Simulation summary

Q: What does PBEsol ΔSCF on r²SCAN geometries give for substitutional Ca on the Hf site paired with substitutional Nb on the Hf site in monoclinic hafnium oxide (charge -1, atom: Ca with 7 O at 2.20 to 2.39 Å, part of the defect) (remark: such values missed their lab check, which had only other elements)?
A: The Ca 2p core-level shift with respect to Ca_Hf in the -2 charge state is 0.36 eV.